DFT results

1. CH3CHCH(ads) → CH3CCH(ads) + H(ads) on the Ru(10-11) surface: RPBE//rev-vdW-DF2 (remark: not checked against measurements) energy of reaction with all species adsorbed separately -0.50 eV
2. surface reaction MoO2Cl2(ads) + Si(CH3)3(ads) → MoO2Cl(ads) + SiCl(CH3)3(ads) on Mo(110): rev-vdW-DF2 (remark: this method puts whole depositions too far uphill) energy of reaction with all species adsorbed separately 1.25 eV